First-principles data

At the r2SCAN ΔSCF on r2SCAN+rVV10 geometries level, a surface Zr atom (bonded to 6 O and H; 1.6 Å below the adsorbate-free surface's top heavy atom; one of 2 alike) beside intact adsorbed SiH4 on monoclinic ZrO2(-111) hydroxylated to 4.5 bridged OH groups/nm² (coverage 0.75 per nm²) (remark: its lab check passed, but had no case like this; its calibration, in a metal, may not carry over; a bond of the surface opens; less sure for a transition metal in a compound) shows an EB(Zr 3d5/2) (adsorbate-free surface E_vac = 0, calibrated to one experimental line) of 186.05 eV.
At the PBEsol ΔSCF on r2SCAN+rVV10 geometries level, a Zr atom (in C8H25N4Zr; bonded to 4 N, and to 2 O of the surface) of reacted Zr(NMe2)4 (turned into C8H25N4Zr (with H from the slab, on O)) on amorphous Al2O3 bearing 7.2 OH groups per square nanometer (coverage 0.45 per nm²) (remark: its lab check passed, but had no case like this; one small patch, and a learned potential made the glass; the surface is metastable, as it has a lower form; its calibration, in a metal, may not carry over; other products may be lower; less sure for a transition metal in a compound) shows an EB(Zr 3d5/2) (adsorbate-free surface E_vac = 0, calibrated to one experimental line) of 185.03 eV.
At the PBEsol ΔSCF on r2SCAN+rVV10 geometries level, a Zr atom (in C6H18N3Zr; bonded to 3 N, and to F of the surface) of reacted Zr(NMe2)4 (split into C6H18FN3Zr (with F from the slab, with no bond to the surface) and C2H6N (on Si)) on β-Si3N4 (0001) surface holding 6.0 F atoms and 6.0 NH species per nm² (coverage 0.67 per nm²) (remark: its lab check passed, but had no case like this; its calibration, in a metal, may not carry over; other products may be lower; less sure for a transition metal in a compound) shows an EB(Zr 3d5/2) (adsorbate-free surface E_vac = 0, calibrated to one experimental line) of 185.71 eV.